CaLaRhCu in Amm2, orthorhombic | r2SCAN meta-GGA | mean atoms-in-molecules (AIM) basin volume for Ca: 15.0 Å^3 | mean atoms-in-molecules (AIM) basin volume for La: 24.4 Å^3 | mean atoms-in-molecules (AIM) basin volume for Rh: 29.0 Å^3 | mean atoms-in-molecules (AIM) basin volume for Cu: 25.6 Å^3
Na3IrBr6 in P21/c | r2SCAN+rVV10 | mean atoms-in-molecules (AIM) basin volume for Na: 9.7 Å^3 | mean atoms-in-molecules (AIM) basin volume for Ir: 16.5 Å^3 | mean atoms-in-molecules (AIM) basin volume for Br: 35.1 Å^3
Ca3Ag3Sb2As in P-62m | r2SCAN meta-GGA | mean atoms-in-molecules (AIM) basin volume for Ca: 14.4 Å^3 | mean atoms-in-molecules (AIM) basin volume for Ag: 23.1 Å^3 | mean atoms-in-molecules (AIM) basin volume for Sb: 37.3 Å^3 | mean atoms-in-molecules (AIM) basin volume for As: 27.4 Å^3
Ra3Mo2O6N2 in R-3m, rhombohedral | r2SCAN meta-GGA | mean atoms-in-molecules (AIM) basin volume for Ra: 27.0 Å^3 | mean atoms-in-molecules (AIM) basin volume for Mo: 11.5 Å^3 | mean atoms-in-molecules (AIM) basin volume for O: 15.5 Å^3 | mean atoms-in-molecules (AIM) basin volume for N: 19.6 Å^3
La2CP in P1, triclinic | r2SCAN meta-GGA | mean atoms-in-molecules (AIM) basin volume for La: 22.7 Å^3 | mean atoms-in-molecules (AIM) basin volume for C: 14.7 Å^3 | mean atoms-in-molecules (AIM) basin volume for P: 30.7 Å^3
V2In in I4/mmm | r2SCAN meta-GGA | mean atoms-in-molecules (AIM) basin volume for V: 13.8 Å^3 | mean atoms-in-molecules (AIM) basin volume for In: 21.5 Å^3
ScZn3 in Cmcm, orthorhombic | r2SCAN meta-GGA | mean atoms-in-molecules (AIM) basin volume for Sc: 11.6 Å^3 | mean atoms-in-molecules (AIM) basin volume for Zn: 17.7 Å^3
Na10Be4Si4O17 in P-43m, cubic | r2SCAN meta-GGA | mean atoms-in-molecules (AIM) basin volume for Na: 8.5 Å^3 | mean atoms-in-molecules (AIM) basin volume for Be: 1.3 Å^3 | mean atoms-in-molecules (AIM) basin volume for Si: 2.8 Å^3 | mean atoms-in-molecules (AIM) basin volume for O: 16.5 Å^3
YScIn2 in Pmmm, orthorhombic | r2SCAN meta-GGA | mean atoms-in-molecules (AIM) basin volume for Y: 18.6 Å^3 | mean atoms-in-molecules (AIM) basin volume for Sc: 13.9 Å^3 | mean atoms-in-molecules (AIM) basin volume for In: 32.4 Å^3
Sc3MnGa3Ge2 in P-62m | r2SCAN meta-GGA | mean atoms-in-molecules (AIM) basin volume for Sc: 11.7 Å^3 | mean atoms-in-molecules (AIM) basin volume for Mn: 16.1 Å^3 | mean atoms-in-molecules (AIM) basin volume for Ga: 18.5 Å^3 | mean atoms-in-molecules (AIM) basin volume for Ge: 24.6 Å^3
NiP3O9 in P212121, orthorhombic | r2SCAN+U | mean atoms-in-molecules (AIM) basin volume for Ni: 7.5 Å^3 | mean atoms-in-molecules (AIM) basin volume for P: 2.9 Å^3 | mean atoms-in-molecules (AIM) basin volume for O: 14.4 Å^3
NdCoB5O10 in P21/c, monoclinic | r2SCAN+U | mean atoms-in-molecules (AIM) basin volume for Nd: 15.6 Å^3 | mean atoms-in-molecules (AIM) basin volume for Co: 9.9 Å^3 | mean atoms-in-molecules (AIM) basin volume for B: 1.3 Å^3 | mean atoms-in-molecules (AIM) basin volume for O: 12.5 Å^3